Computed values

formula & space group & theory & distance to the next valence band [eV] \\
\hline
C22H25NO5S & P1 & r2SCAN+rVV10 & 0.23 \\
orthorhombic Li$_2$CdSiO$_4$ & Pnma, orthorhombic & r2SCAN & 0.00 \\
Na2TlCl5 & Cmcm & r2SCAN+rVV10 & 0.33 \\
Sr6N3HCl2 & P-3m1 & r2SCAN & 0.00 \\
trigonal Cs$_2$LaLuS$_4$ & P-3m1, trigonal & r2SCAN+rVV10 & 0.00 \\
Ti2CoIrAs2 & Pm & r2SCAN & 0.01 \\
Ag2Cr2O7 & C2/m & r2SCAN & 0.41 \\
orthorhombic Ag$_8$GeS$_6$ & - & r2SCAN & 0.00 \\
trigonal Ra$_2$NH & P-3m1, trigonal & r2SCAN+rVV10 & 0.20 \\
Sn2Nb2O7 & C2/m & r2SCAN & 1.36 \\
Nd3Si2O8Cl & Pnma & r2SCAN & 0.00 \\
BaGaAsO & P63mc & r2SCAN & 0.00 \\
monoclinic C$_{12}$H$_{10}$Cl$_2$N$_4$Zn & C2/c, monoclinic & r2SCAN+rVV10 & 0.00 \\
monoclinic C$_3$H$_9$Cl$_4$SSb & C2/c, monoclinic & r2SCAN+rVV10 & 0.00 \\
monoclinic C$_3$H$_6$ClNO & P2$_1$/c, monoclinic & r2SCAN+rVV10 & 0.00 \\
monoclinic Pb$_2$(SO$_4$)F$_2$ & C2/c, monoclinic & r2SCAN & 0.53 \\
orthorhombic Cs$_2$PdCl$_2$F$_2$ & Cmmm, orthorhombic & r2SCAN+rVV10 & 0.14 \\
In4Se3S & P63mc & r2SCAN+rVV10 & 0.32 \\
ZnP2O6 & Cc & r2SCAN & 0.00 \\
monoclinic Sr$_2$MgTeO$_6$ & C2/m, monoclinic & r2SCAN & 0.02 \\
Tl5Te2Br & I4/mcm & r2SCAN+rVV10 & 0.18 \\
monoclinic LiV$_3$O$_8$ & P2$_1$/m, monoclinic & r2SCAN & 0.00 \\
orthorhombic CaGa$_2$O$_4$ & Pna2$_1$, orthorhombic & r2SCAN & 0.00 \\
monoclinic C$_6$H$_6$BFO$_2$ & P2$_1$/c, monoclinic & r2SCAN+rVV10 & 0.00 \\
AgAlSe2 & P42/m & r2SCAN+rVV10 & 0.32 \\
Cu2MgSi4O12 & P-1 & r2SCAN & 0.01 \\
rhombohedral AcMgGeBr & R-3m, rhombohedral & r2SCAN+rVV10 & 0.00 \\
tetragonal PrNdCu$_2$O$_2$S$_2$ & P4mm, tetragonal & r2SCAN & 0.00 \\
monoclinic AsTeS$_3$ & P2$_1$/c, monoclinic & r2SCAN+rVV10 & 0.35 \\
triclinic C$_6$H$_{15}$NO$_2$ & P-1, triclinic & r2SCAN+rVV10 & 0.07 \\
tetragonal Cs$_2$PoI$_4$ & I4/mmm, tetragonal & r2SCAN+rVV10 & 0.89 \\
stannite Cu$_2$CdSnS$_4$ & - & r2SCAN & 0.00 \\